First-principles data

According to PBEsol on rescaled r2SCAN geometries (VASP), Pb_Si at the (111) intrinsic stacking fault in cubic SiC (space group F-43m, #216) (charge state 0, relative to its bulk site) (remark: not checked against measurements) has an E_site at d = 0.3 Å from the fault center (cation-face side, hexagonal layer) of -0.006 eV and a site energy at 2.2 Å from the fault center toward the anion face (hexagonal stacking) of -0.038 eV.

According to HSE06 on r2SCAN geometries (VASP), Ge-site S at the (111) ESF in cubic Ge (space group Fd-3m, #227) (charge state 0, relative to its bulk site) (remark: not checked against measurements; the reference site may not be converged; a lower structure may be missing) has an E_site at d = 1.2 Å from the fault center (cubic layer) of -0.174 eV and a site energy at 2.0 Å from the fault center (hexagonal stacking) of -0.363 eV.